DFT results

We ran HSE06@PBE on Mg2MoO8W (space group C2) and found that its computed electronic band gap is 5.18 eV.
We ran r2SCAN meta-GGA on the (11-20) surface of CSc2Se (space group R3m) (7.6 Å slab) and found that its computed electronic band gap is 1.21 eV.
We ran DFT (PBEsol) on substitutional phosphorus on the oxygen site (P(O)) in O4Pd3Sr (space group Pm-3n) (1 out of 16) and found that its electronic DOS in a window of about ±0.4 eV centered on the Fermi energy is 0.276 states/eV per atom.
We ran DFT-LDA on the (0001) surface of Al2Mg (space group P-3m1) (14.3 Å slab) and found that its electronic DOS in a window of about ±0.2 eV centered on the Fermi energy is 0.406 states/eV per atom.
When Mo3S4SeTe (space group Cm) is calculated with PBE+D3(BJ), the volume is 18.9 Å^3/atom.
When substitutional yttrium on the magnesium site (Y(Mg)) in MgO3Zn2 (space group Cm) (1 out of 6) is calculated with DFT-LDA, the unit cell dimension a is 5.616 Å, the lattice constant b is 9.733 Å, the cell length c is 5.188 Å, the ⟨d⟩ from the doped site to its 4 NNs is 2.120 Å and the relative change in volume per atom is 3.135 %.
We ran r2SCAN meta-GGA on a sheet of Pb4Se3S (remark: doubtful: the cell and its end members may not have kept one structure) and found that its mixing energy relative to isostructural PbSe and PbS sheets is 7.376 meV atom⁻¹.
We ran PW91 on neutral carbon in an interstitial position (C(i)) in Ag2In5 (space group C2/m) (supercell size: 28 atoms) and found that its electronic DOS in a window of about ±0.4 eV centered on the Fermi energy is 0.393 states/eV per atom.
When MnO (space group R-3m) is calculated with LAK, the largest atomic spin magnetic moment is 4.468 μ_B. Experimentally, it has an ordered moment of 4.7 μB (NaCl type, rhombohedrally distorted, for Mn).
We ran WC on the (11-20) surface of As3Ga2In (space group P3m1) (6.3 Å slab) and found that its computed minimum direct band gap is 0.752 eV.
When a neutral vacant iridium site (Va(Ir)) in Al4CuIr (space group I422) (24 atoms per supercell, pure elements as reference) is calculated with PBE+SOC, the energy of formation is 2.58 eV.
When Sn2Si4C5Ge (space group Pm) is calculated with DFT (PBE), the unit cell dimension a is 5.907 Å, the lattice constant b is 3.327 Å and the cell length c is 8.467 Å.
When the (100) surface of MgAlB4 (space group Immm) (6.1 Å film) is calculated with PET-OMat-S (machine-learned potential), the E_surf is 2.38 J/m².
We ran DFT-LDA on BBeTi (space group P-6m2) and found that its computed electronic band gap is 0.00 eV.
We ran MACE-MPA-0 (machine-learned potential) on substitutional bromine on the sulfur site (Br(S)) (next to 1 Mo and 2 Nb) in Mo2NbS8W (space group Pmm2) (1 out of 16) (remark: doubtful: it includes the strain energy of another functional's geometry) and found that its ΔE_sub is 0.32 eV.
We ran HSE06 hybrid DFT on the (001) surface of α-H2Mg (space group P42/mnm) (4.5 Å slab) and found that its computed electronic band gap is 4.13 eV.